Calculated properties

* rhombohedral Zn2Cd2SeTe3 in R3m, no. 160: PET-MAD-S 1.6 (machine-learned potential) incompressibility 44 GPa
* orthorhombic Mg2CdWO6 in Imm2, no. 44: DFT (PBEsol) electron effective mass 0.53 mₑ
* β-SiC: GFN1-xTB (tight binding) total energy with respect to the P63mc structure (form 1) -21.28 meV per atom
* rhombohedral AlGa3O6 in R3, no. 146, (10-10) in-plane biaxial strain of -1.6%: PET-OMAD-S (machine-learned potential) volume 9.2 Å^3/atom
* AgP2BiS6, atomically thin sheet: PET-OMAD-S (machine-learned potential) lowest zone-center optical phonon frequency (negative if imaginary) 13.27 cm^-1
* hexagonal ZrNiAl in P-62m, no. 189, (11-20) in-plane biaxial strain of +2%: DFT (PBE) (remark: doubtful) strain energy Es 7.939 meV per atom
* cubic LiMg2Pt in Fm-3m, no. 225, (001) in-plane biaxial strain of -0.5%: DFT (PBE) volume 16.7 Å^3/atom
* monoclinic Sn2S3Se in Cm, no. 8, (100) in-plane biaxial strain of -1.2%: PBE+D3(BJ) longest center-to-vertex distance in the Sn coordination polyhedron 2.694 angstrom, out-of-plane strain normal to (100) 0.972 %